DFT results

Ga dangling bond with N_3 back-bonding and an added Br, near the Si3N4/GaN interface on the polar faces, at a depth of 0.6 Å in GaN, measured from interface 1 between its Ga face (0001) and Si3N4 / HSE06 hybrid DFT (remark: one site in one model; a metastable level; the glass itself may hold the carrier; a lower structure may be missing; the passivant also bonds to other atoms; the carrier is trapped on other atoms nearby; this method missed its lab check) / trap energy E_T − E_V for the +1/0 transition, with respect to the GaN valence band 0.65 eV